Calculated properties

Within ωB97M-V//ωB97X-D3(BJ), gaseous NbEt4 (name: tetraethylniobium) (remark: not checked against measurements) is found to have an adiabatic ionization energy (rearranged cation) of 5.81 eV.
gaseous GaCl2(NiPr2) (name: dichloro(diisopropylamido)gallium) was studied in r²SCAN-D4//ωB97X-D3(BJ) (remark: not checked against measurements; the ion is at best metastable), where its adiabatic IP equals 7.61 eV.
gaseous SeH(NiPr2) (name: (diisopropylamido)hydridoselenium) was studied in CCSD(T)//ωB97X-D3(BJ) (remark: not checked against measurements; the ion is at best metastable), where its adiabatic IP equals 7.29 eV.
Within ωB97M-V//ωB97X-D3(BJ), gaseous MoCl5(NH2) (name: amidopentachloromolybdenum) (remark: not checked against measurements; unsure, as CCSD(T) disagrees) is found to have an adiabatic ionization energy (rearranged cation) of 8.46 eV and an anion vertical electron detachment energy (VEDE) of 4.86 eV.